Computed values

Task: estimate the r²SCAN result for a pair made of a Ta substitutional on Hf and a Ba substitutional on Hf in monoclinic HfO2 (charge -1, atom: O with 1 Ta at 1.93 Å, 1 Hf at 1.97 Å, 1 O at 2.32 Å and 1 Ba at 2.36 Å, 1.9 Å from the defect).
Answer: ground-state partial charge on oxygen from Bader analysis -1.24 e and O Bader charge variation ΔQ with respect to the perfect lattice 0.05 e